{"formula": "BaPb", "sg": "Cmcm", "case": "relaxed using the r2SCAN functional, c the shortest axis and b the longest", "xc": "r²SCAN + Boltzmann transport with a constant mean free path", "remark": "this method missed its lab check; so anisotropic that a polycrystal's value can lie far from the mean", "apparent carrier density from the size of the mean Hall coefficient at 295 K [×10²² cm⁻³]": 0.259, "Hall mobility at 295 K per nm of mean free path [cm²/(V s)]": 3.99}
{"formula": "gaseous Ni(EtCp)(OH)", "case": "name: (ethylcyclopentadienyl)(hydroxo)nickel", "xc": "r²SCAN-D4//ωB97X-D3(BJ)", "remark": "not checked against measurements", "vertical ionization energy [eV]": 7.58, "adiabatic ionization energy [eV]": 7.31}
{"formula": "ZnEt2 adsorbed on β-Si3N4(0001) with 6.0 F and 6.0 NH per nm²", "case": "intact molecule, surface coverage 0.67 nm^-2", "xc": "r²SCAN+rVV10", "shortest nonbonded distance from adsorbate Zn to surface F [Å]": 2.85}
{"formula": "gas-phase ion-pair dissociation e⁻ + ScI2(OH) → ScI(OH)⁺ + I⁻ + e⁻", "xc": "r²SCAN-D4//ωB97X-D3(BJ)", "remark": "not checked against measurements", "thermochemical threshold energy at 0 K [eV]": 7.20}
{"formula": "a rearranged form of fluorinated monoclinic ZrO2(-111), with F, after adsorbing 6.0 HF per nm²", "case": "1.33 nm² cell", "xc": "r²SCAN+rVV10", "remark": "a rebuilt layer, which a real surface needn't reach", "shift of the vacuum level from the unmodified surface (against the potential deep in the slab) [eV]": -0.34}
{"formula": "bare molybdenum(110)", "case": "reaction PhPO3H2 → C6H6O3P* + H* (by O-H scission; PhPO3H2 = phenylphosphonic acid), A = 1.12 nm², P = 10 Pa", "xc": "transition-state theory on rev-vdW-DF2//r²SCAN+rVV10", "remark": "this method missed its lab check on sticking probabilities", "log10 of the reverse rate constant in s⁻¹ (250 °C)": -4.3, "log10 of the reaction probability per collision (250 °C)": 0.0}
{"formula": "free-standing (101) slab of polar orthorhombic (Pca21) Hf0.5Zr0.5O2 with 12 cation layers", "case": "Ps along c, interleaved Hf and Zr atomic layers, each surface carrying 3 H2O and the positive one donating 1 H⁺ to the negative one, counts per 37 Å² cell", "xc": "one-shot HSE06 on r²SCAN+rVV10 orbitals and geometries", "remark": "this method missed its lab check; some molecules are loosely bound and turn easily; sensitive to the arrangement of H; the k-mesh can miss a band edge", "ionisation energy (from the bulk band edge, polarization's positive face) [eV]": 6.37, "ionisation energy (from the bulk band edge, polarization's negative face) [eV]": 6.53}
{"formula": "low-density a-InGaZnO4 model with ρ = 4.75 g·cm⁻³", "case": "O atom (bonded to 1 In, 1 Ga and 1 Zn; 3.20 Å from the defect) at interstitial H (charge -1; as H on metal; nearest metals In at 1.9 Å, In at 1.9 Å, Ga at 3.2 Å, Ga at 3.2 Å and Zn at 3.3 Å)", "xc": "DFT-r2SCAN", "remark": "such values missed their lab check; a learned potential made the glass; usually not the lowest form at this charge; includes a lasting rearrangement of the glass", "quadrupole coupling C_Q of ¹⁷O [MHz]": 5.09, "field-gradient asymmetry η": 0.50}
{"formula": "complex formation equilibrium [Al(H2O)6]³⁺ + C7H4O3²⁻ ⇄ [Al(C7H4O3)(H2O)4]⁺ + 2 H2O in aqueous medium", "case": "ligand, in any protonation state: salicylate", "xc": "LC-ωPBE-D3(BJ)/SMD//B3LYP-D4 with no outer waters", "remark": "the same calculation in ωB97M-V/SMD missed its lab check; the method's mean absolute error on like measurements is 8.8 log units", "log10 of the binding constant at 25 °C": 35.0}
{"formula": "polar Pca2₁ orthorhombic HfO2", "case": "(101) film, -2% biaxial strain, homogeneous switching via the tetragonal phase", "xc": "DFT-r2SCAN", "remark": "not checked against measurements", "switching barrier [meV per formula unit]": 84.1, "spontaneous polarization (half the charge switched along c) [μC/cm²]": 55.9}
{"formula": "aqueous half-reaction [RuOF4(OH)]⁻ + 2 H⁺ + 2 e⁻ ⇌ [RuF4(OH)(H2O)]⁻", "xc": "PBE0-D3(BJ)/SMD//B3LYP-D4 with no outer waters", "remark": "the same calculation in ωB97M-V/SMD missed its lab check; the method's mean absolute error on like measurements is 0.38 V", "standard reduction potential vs SHE [V]": 1.59}
{"formula": "α-cristobalite SiO2(101) slab terminated by 4.9 single Si–OH groups per nm² of surface", "case": "etch step (*O)3SiF + CF4(g) → (*O)2SiF2 + *OCF3 (CF4 breaking the Si-O back bond), supercell cross-section 1.63 nm²", "xc": "transition-state theory on HSE06-D3(BJ)//r²SCAN+rVV10 with a CCSD(T) cluster correction", "remark": "r2SCAN+rVV10 missed its lab check on barriers", "log10 of the rate of crossing the barrier in s⁻¹ (from the gas at 1 Torr, per free site, 25 °C)": -61.1, "log10 of the rate of crossing the barrier in s⁻¹ (from the gas at 1 Torr, per free site, 250 °C)": -34.0, "log10 of the rate of crossing the barrier in s⁻¹ (from the gas at 1 Torr, per free site, 600 °C)": -19.3, "log10 of the rate constant of crossing the barrier in s⁻¹ (from the adsorbed state, 25 °C)": -53.1, "log10 of the rate constant of crossing the barrier in s⁻¹ (from the adsorbed state, 250 °C)": -25.3}
{"formula": "clean (0001) surface of ruthenium", "case": "surface Ru atom (bonded to 9 Ru, and to C of the adsorbate; 0.1 Å above the adsorbate-free surface's top heavy atom) beside reacted Mo(C6H6)2 (split into C12H10Mo (on Ru) and 2 × H (on Ru)), θ = 0.99 nm⁻²", "xc": "r²SCAN on r²SCAN+rVV10 geometries", "remark": "other products may be lower", "Bader charge of Ru (ground state) [e]": 0.05, "Bader charge of Ru (with the core hole, counting its charge) [e]": -0.22}
{"formula": "non-crystalline AlN", "case": "one Kr atom", "xc": "rev-vdW-DF2 on r²SCAN+rVV10 geometries", "remark": "not checked against measurements; a learned potential made the glass; in some cells a lower path may be missing, or the gas only turns or shifts at the saddle", "barrier to permeation (highest point of the easiest path through the glass, relative to the free gas, median over 5 cells) [eV]": 8.50, "barrier to diffusion (highest point of the easiest path through the glass, relative to the lowest site, median over 5 cells) [eV]": 5.24}
{"formula": "zinc blende Zn0.67Mg0.33O with uncompensated vacancies on 6.25% of the O sites", "case": "relaxed lattice parameters and positions (zero stress), one Zn32Mg16O45 SQS, no configurational averaging", "xc": "HSE06 on r²SCAN+rVV10 geometries", "remark": "this method missed its lab check", "calculated band gap (counting any defect levels) [eV]": 2.65}
{"formula": "fourth transition state in the aqueous cleavage of the Sn-O bond of Sn(CH3)(OH)2-OSn(OH)2CH3 (a cluster model of a tin-oxo resist) by oxalic acid", "case": "3 further explicit waters, etchant at 1 mol/L, a path on which the metal first binds the new group; at this point: Sn-O breaks", "xc": "ωB97M-V/SMD//B3LYP-D4", "Sn-O Wiberg bond order (bond to the leaving group)": 0.05, "intrinsic atomic orbital charge on the central Sn [e]": 1.82, "intrinsic atomic orbital charge on the leaving O [e]": -0.93}
{"formula": "amorphous TiO2 film surface with an areal OH density of 4.1/nm²", "case": "reaction O-H* + Ru(dmpd)2 → O-Ru(dmpd)* + Hdmpd (Ru(dmpd)2 = bis(2,4-dimethylpentadienyl)ruthenium), simulation cell cross-section 1.46 nm²", "xc": "rev-vdW-DF2//r²SCAN+rVV10", "remark": "not checked against measurements; one patch of a glass that a learned potential made", "reaction energy (from the separated reactants to the adsorbed products) [eV]": -1.24, "reaction energy (from the separated reactants to the separated products) [eV]": 0.57, "desorption energy of the gaseous product [eV]": 1.80}
{"formula": "molybdenum disilicide (MoSi2)", "sg": "I4/mmm", "case": "C11b, tension ∥ [001], all other σij = 0", "xc": "DFT-PBEsol", "true tensile stress (at 1% tensile strain) [GPa]": 4.70, "true tensile stress (at 2.5% tensile strain) [GPa]": 11.0, "true tensile stress (at 5% tensile strain) [GPa]": 19.6, "true tensile stress (at 7.5% tensile strain) [GPa]": 25.8}
{"formula": "reaction Cu(hfac)2* → Cu(hfac)* + hfac* on Al-terminated θ-CuAl2(001) precovered with 1.1 hfac per nm²", "case": "1.83 nm² cell, hfac: hexafluoroacetylacetonate", "xc": "r²SCAN+rVV10//rev-vdW-DF2", "remark": "the same calculation in rev-vdW-DF2 missed its lab check on clean surfaces' barriers; the layer rearranges into a higher form than its reference, and a lower one may exist; only an estimate, as no saddle converged", "energy of the transition state relative to the gas-phase reactant [eV]": -6.17, "energy of the transition state less that on the clean surface, both relative to the gas [eV]": -0.21}
{"formula": "gas-phase reaction ReI2 → ReI + I", "xc": "a collision-limit estimate on PBE0-D3(BJ)", "remark": "not checked against measurements; a ground state's spin is unsure", "log10 of an upper bound on the high-pressure rate constant in s⁻¹ (200 °C)": -19.7, "log10 of an upper bound on the high-pressure rate constant in s⁻¹ (300 °C)": -13.3, "log10 of an upper bound on the high-pressure rate constant in s⁻¹ (400 °C)": -8.8}
{"formula": "interstitial O at the (011) twin boundary in C54 TiSi2", "case": "most stable interstitial site, one solute atom per 1.13 nm², with a the shortest axis and c the longest", "xc": "DFT-r2SCAN", "remark": "not checked against measurements", "segregation energy from an interstitial site in bulk TiSi2 (negative if bound) [eV]": -0.79}
{"formula": "a 3-atom Ta cluster on monolayer 1T-HfS2", "xc": "r²SCAN+rVV10", "remark": "this method missed its lab check; reactions weren't searched for, so a lower one may exist", "energy of a form that breaks surface bonds, relative to the lowest intact form [eV]": -1.96}
{"formula": "C14 ScOs2", "xc": "DFT-r2SCAN", "remark": "not checked against measurements", "product ρλ of resistivity and mean free path (constant mean free path, along a) [×10⁻¹⁶ Ω m²]": 17.5, "product ρλ of resistivity and mean free path (constant mean free path, along c) [×10⁻¹⁶ Ω m²]": 6.07, "product ρλ of resistivity and mean free path (constant mean free path, averaged over directions) [×10⁻¹⁶ Ω m²]": 10.7}
{"formula": "gas-phase dissociative ionization e⁻ + TiCpMe3 → TiCpMe2 + CH3⁺ + 2 e⁻", "xc": "B2GP-PLYP-D3(BJ)//ωB97X-D3(BJ)", "remark": "not checked against measurements", "thermochemical threshold energy at 0 K [eV]": 12.24}
{"formula": "the reaction SiH4* → SiH3* + H* on Co/Si-terminated CoSi(100) precovered with 20.5 Co per nm²", "case": "1.17 nm² cell", "xc": "harmonic transition-state theory on RPBE//rev-vdW-DF2", "remark": "an adsorbed state may be short-lived; the barrier may be too low, as DFT didn't follow the whole path", "log10 of the backward rate constant in s⁻¹ (300 °C, per site at unit coverages)": 4.9}
{"formula": "bare Cu(111)", "case": "reaction Zr(NMe2)4 → C8H23N4Zr* + H* (by C-H scission; Zr(NMe2)4 = tetrakis(dimethylamido)zirconium) at a full inhibitor layer of acetic acid (bound by AcOH → C2H3O2* + ½ H2; 6.7 per nm²), 1.48 nm² cell, gas at 10 Pa", "xc": "transition-state theory on rev-vdW-DF2//r²SCAN+rVV10", "remark": "not checked against measurements; an unconfirmed saddle; the inhibitors move aside, over an unknown barrier; with estimated vibrations", "Arrhenius activation energy of the reaction from the adsorbed state (250 °C) [eV]": 1.17, "log10 of the rate constant of the reaction from the adsorbed state in s⁻¹ (250 °C)": -0.6, "log10 of the reverse rate constant in s⁻¹ (250 °C)": 5.2, "log10 of the reaction probability per collision (250 °C)": -16.0}
{"formula": "SiBr4 on the bare p(2×2)-reconstructed Si(100) surface with buckled dimers", "case": "coverage 0.85 per nm², reacted: split into SiBr3 (on Si) and Br (on Si), 1 Br-Si bond opened", "xc": "r²SCAN+rVV10", "remark": "this method missed its lab check; other products may be lower", "reactive adsorption energy from the gas (negative if exothermic) [eV]": -2.89}
{"formula": "CH2CH* fragmentation step giving CH2* + CH* on an Rh(111) slab", "xc": "rev-vdW-DF2", "C-C distance in the transition state (breaking bond) [Å]": 1.87, "magnitude of the transition state's imaginary frequency (rigid slab) [cm-1]": 471, "net Bader charge on the adsorbate in the transition state [e]": -0.39, "zero-point correction to the forward barrier [eV]": -0.07}
{"formula": "wurtzite AlN with 8.33% In on the cation sublattice", "case": "(0001) film, equibiaxial strain 0%, one SQS realization, cell contents Al44In4N48", "xc": "DFT-PBEsol", "remark": "not checked against measurements", "static permittivity perpendicular to c (at fixed strain)": 8.59, "static permittivity along c (at fixed strain)": 10.12}
{"formula": "gaseous MoCl4(NH2)", "case": "name: amidotetrachloromolybdenum", "xc": "ωB97M-V without VV10//ωB97X-D3(BJ)", "dipole moment [D]": 2.51}
{"formula": "the aqueous cleavage of the Si-N bond of SiH-NH at a corner of the cage Si4(NH)6, whose other corners bear H (a cluster model of silicon nitride) by water (helped by H3PO4)", "case": "3 further explicit waters, etchant at 1 mol/L, associative path", "xc": "ωB97M-V/SMD//B3LYP-D4", "remark": "this method missed its lab check", "electronic energy of the reactant complex relative to the separated reactants [kJ/mol]": -61.9, "electronic energy of the intermediate relative to the separated reactants (adduct) [kJ/mol]": -79.7, "electronic energy of the second transition state relative to the separated reactants (Si-N breaks and H transfer) [kJ/mol]": -77.8, "electronic energy of the product complex relative to the separated reactants [kJ/mol]": -178.8}
{"formula": "Ti on the Hf sublattice at the 180° domain boundary on (100) in polar orthorhombic Hf0.5Zr0.5O2 (Pca2_1, No. 29)", "case": "with the tetragonal pattern reversed and the polar layers in register, cations ordered in planes that alternate along c, charge 0, defect at (0, 0, 0) of the non-polar parent's cell, one defect per 51 Å² of wall, wall moving with oxygen crossing the cation plane", "xc": "HSE06 on r²SCAN+rVV10 geometries", "remark": "not checked against measurements; the wall slides freely from some places", "highest overall climb for the wall to pass the defect (easier direction) [eV]": 0.255, "highest overall climb for the wall to pass the defect (harder direction) [eV]": 0.288}